DFT results

crystal; system; method; remark; Si 2p binding-energy shift from the defect-free crystal in the initial-state approximation (average of 3 atoms 2.3 Å from the defect center) [eV]; Si 2p binding-energy shift from the defect-free crystal in the initial-state approximation (average of 2 atoms 3.2 Å from the defect center) [eV]; initial-state Si 2p core-level shift ΔEB with respect to the perfect crystal for the atom at 3.9 Å from the defect centre [eV]
4H-silicon carbide; Sc on the Si site next to H in an interstitial position, 4H structure, charge state -2, at the silicon site coordinated by 4 carbon atoms at 1.88 to 1.89 Å; r²SCAN; "such values missed their lab check; the frozen core may make Si's shifts 10 to 20% too large"; -0.89; -0.88; -0.80